formula; symmetry; case; method; remark; result
indium zinc oxide (amorphous, 1 In per 2 Zn); -; "In atom (neighbours O at 2.08, 2.09, 2.17, 2.23 and 2.28 Å; nearest metal Zn at 3.08 Å; 2.8 Å from the defect) at interstitial H (charge 0; as H on metal; nearest metals Zn at 1.7 Å, Zn at 1.8 Å, In at 2.8 Å, Zn at 2.9 Å and Zn at 3.3 Å)"; LAK on r2SCAN geometries; "a learned potential made the glass; the structure isn't a minimum in HSE06; this form is never the stable one in HSE06"; "s-orbital spin population in the atom's PAW sphere -0.002 electrons; atomic p spin population (PAW sphere) -0.003 electrons; n_d↑ − n_d↓ in the atom's PAW sphere -0.001 electrons"
elementary step *AlI → *Al + *I on Mo(321); -; -; r2SCAN+rVV10//rev-vdW-DF2; this method puts whole depositions too far uphill; reaction energy with each species adsorbed separately -0.39 eV
amorphous In-Ga oxide (In:Ga = 1:1); -; Ga atom (bonded to 4 O at 1.83 to 1.86 Å), defect-free, quenched sample 1; r2SCAN with semicore states; "such values missed their lab check; a learned potential made the glass; the sign means little, as η is near 1"; ⁷¹Ga quadrupolar coupling constant C_Q 18.6 MHz
Si vacancy on the Si-terminated C49-TiSi2(021) surface; -; unreconstructed surface; RPBE + transition-state theory with r2SCAN vibrations; "the same calculation in r2SCAN missed its lab check on pure metals' adatoms; another, rearranged cut of this plane is lower; this ideal face wouldn't be stable in equilibrium"; "base-10 logarithm of the defect diffusion coefficient (cm²/s) across [100] at 300 °C -13.1; log10 of the mass-transfer surface diffusivity δ_s·D_s in cm^3/s across [100] at 100 °C, stoichiometric composition -31.8; log10 of the mass-transfer surface diffusivity δ_s·D_s in cm^3/s across [100] at 300 °C, stoichiometric composition -24.3; log10 of the mass-transfer surface diffusivity δ_s·D_s in cm^3/s across [100] at 400 °C, stoichiometric composition -22.2"
Te(SH)⁻(g) → Te(g) + SH⁻(g); -; -; ωB97M-V//ωB97X-D3(BJ); not checked against measurements; energy change on dissociation at 0 K 2.00 eV
amorphous HfO2 with 6.7 OH per nm²; -; full inhibitor layer of CF3COOH (bound by CF3COOH + OH* → C2O2F3* + H2O), 1.19 nm² cell, 4.2 molecules per nm²; ωB97M-V//r2SCAN+rVV10; "r2SCAN+rVV10 missed its lab check on layers' densities and losses; one patch of a glass that a learned potential made"; "mean per-molecule reaction energy (ΔE) -0.69 eV; reaction energy of putting back the most weakly held molecule -0.19 eV"
La on Zr's site in a stack of orthorhombic Hf0.5Zr0.5O2 between W(001) electrodes; -; 8.1 Å from the electrode's outer plane at interface 2, in the orthorhombic Hf0.5Zr0.5O2, at a site bonded to 7 O, 7.5×10¹³ per cm²; LAK; one site in one model; "charge state adopted at the electrode's Fermi energy -1 e; change in the electrode's Bader electron count caused by the defect -0.26; q_B(La), the net Bader charge 2.19 e"
the aqueous cleavage of the Si-N bond of Si(OH)2-NH in the ring Si(OH)2NH(SiH2NH) (a cluster model of silicon nitride) by water (helped by H3PO4); -; 3 further explicit waters, etchant at 1 mol/L, associative path; r2SCAN-D4/SMD//B3LYP-D4; "this method missed its lab check; the change with temperature is unreliable; ωB97M-V's Si-N barriers are far below those from measured etch rates"; "log10(k_Eyring/s⁻¹) per bond at 80 °C with 1 mol/L etchant 9.8; log10(k_Eyring/s⁻¹) per bond at 160 °C with 1 mol/L etchant 8.6"
anatase TiO2 with 2 In for Ti and 2 Ta for Ti in 8 formula units; -; lowest arrangement found, stress-free, space group P-1, the ideal anatase cell's axes a ≤ b; r2SCAN+rVV10; not checked against measurements; "unit-cell dimension a 3.865 angstrom; lattice parameter b 3.867 angstrom; lattice parameter c 10.055 angstrom; cell volume per formula unit 37.56 Å³; maximum deviation from 90° of the angles between lattice vectors 0.9 deg"
HfN; No. 225; under uniaxial tension along [100], all other stress components relaxed; r²SCAN; past the first instability in r2SCAN; "relative change in volume ΔV/V_0 under 8.8% tensile strain 6.1 %; relative change in volume ΔV/V_0 under 10% tensile strain 6.9 %; relative change in volume ΔV/V_0 under 11% tensile strain 7.6 %; relative change in volume ΔV/V_0 under 12.5% tensile strain 8.6 %; relative change in volume ΔV/V_0 under 15% tensile strain 10.2 %"
gaseous WCp2H; -; name: bis(cyclopentadienyl)hydridotungsten; binary-encounter-Bethe (BEB) theory on Hartree-Fock orbitals with an ωB97M-V threshold; "not checked against measurements; Hartree-Fock's electronic state may differ from DFT's"; "50 eV total electron ionisation (EI) cross-section 27.0 Å²; 70 eV total electron ionisation (EI) cross-section 28.1 Å²; 100 eV total electron ionisation (EI) cross-section 27.1 Å²; 200 eV total electron ionisation (EI) cross-section 21.3 Å²; 500 eV total electron ionisation (EI) cross-section 12.4 Å²; 1000 eV total electron ionisation (EI) cross-section 7.49 Å²"
TiCl4 adsorbed on graphite(0001); -; coverage 0.77 per nm², intact; RPA@PBEsol//r2SCAN+rVV10; not checked against measurements; E_ads (negative for stable adsorption) -0.46 eV